Simulation summary

crystal & space group & method & formation energy [eV per atom] & lab value \\
\hline
tetragonal LaZrAs & I4/mmm & r²SCAN+rVV10 & -1.15 & - \\
hexagonal LaHSe & P6$_{3}$/mmc & r²SCAN+rVV10 & -1.78 & - \\
rhombohedral cesium lead fluoride & R3c & r2SCAN meta-GGA & -2.71 & - \\
orthorhombic K$_{3}$Cu$_{3}$Se$_{2}$S & Cmcm & r²SCAN+rVV10 & -0.80 & - \\
tetragonal CdGaAlTe$_{4}$ & I$\bar{4}$ & r²SCAN+rVV10 & -0.48 & - \\
tetragonal Y$_{2}$ScRu$_{2}$ & I4/mmm & r2SCAN meta-GGA & -0.39 & - \\
cubic Ba$_{2}$La$_{6}$Te$_{7}$ & Fm$\bar{3}$m & r²SCAN+rVV10 & -1.67 & - \\
cubic LiYPtSb & F$\bar{4}$3m & r2SCAN meta-GGA & -0.81 & - \\
L12 WCo$_{3}$ & - & DFT (PBE) & -0.05 & - \\
monoclinic Ba$_{2}$P$_{7}$I & P2$_{1}$/m & r²SCAN+rVV10 & -0.88 & - \\
LiBO2 & I-42d & r2SCAN meta-GGA & -2.55 & LiBO2 (P21/c): formation enthalpy -246.7 kcal/mol (298 K) \\
tetragonal Be$_{9}$Te$_{6}$Se$_{2}$Br$_{2}$ & P$\bar{4}$m2 & r²SCAN+rVV10 & -0.63 & - \\